{"formula": "intermetallic Ti4Co5Ni", "sg": "P4/mmm", "xc": "r²SCAN", "reflectance (450 nm) [%]": 56, "reflectance (550 nm) [%]": 52, "reflectance (633 nm) [%]": 51, "reflectance (650 nm) [%]": 51}
{"formula": "intermetallic Ca2PtZn", "sg": "P4/mmm", "xc": "r²SCAN", "calculated band gap [eV]": 0.00}
{"formula": "Ba2PdAg3In4", "sg": "P-4m2", "xc": "r²SCAN", "resistivity times mean free path along worst axis [×10⁻¹⁶ Ω m²]": 25.1}
{"formula": "intermetallic MgPd5Bi", "sg": "P4/mmm", "xc": "r²SCAN", "field gradient Vzz (Mg) [×10²¹ V/m²]": -0.06, "field gradient's asymmetry (Mg)": 0.00, "quadrupole coupling size (Mg) [MHz]": 0.313, "highest NQR line (Mg) [MHz]": 0.094, "field gradient Vzz (Bi) [×10²¹ V/m²]": -22.5, "field gradient's asymmetry (Bi)": 0.00}
{"formula": "Bi2GaS4Cl", "sg": "C2/m", "xc": "r2SCAN+rVV10", "volume [Å³ per atom]": 22.6}
{"formula": "intermetallic Ca2IrGa6", "sg": "C2/m", "xc": "r²SCAN", "interband ε2 (0.5 eV)": 36, "interband ε2 (0.75 eV)": 32, "interband ε2 (1 eV)": 39, "interband ε2 (1.25 eV)": 40, "interband ε2 (1.5 eV)": 33, "interband ε2 (2 eV)": 28}
{"formula": "C13H8N4O", "sg": "P-1", "xc": "r2SCAN+rVV10 shifted to the HSE06 gap", "onset of direct absorption at 1 per μm [eV]": 4.34, "calculated onset above band gap [eV]": 0.11, "onset of direct absorption at 10 per μm [eV]": 4.61, "direct absorption at 589 nm [per μm]": 0.00, "efficiency of an ideal solar cell 0.5 μm thick by direct absorption [%]": 0.0}
{"formula": "Sr11LaFe6Mo6O36", "sg": "P1", "xc": "r2SCAN+U shifted to the HSE06 gap", "refractive index at long wavelengths": 2.52, "electronic permittivity": 6.33, "refractive index at 589 nm": 2.17, "birefringence at long wavelengths": 0.077, "birefringence at 589 nm": 0.332, "onset of direct absorption at 1 per μm [eV]": 1.35}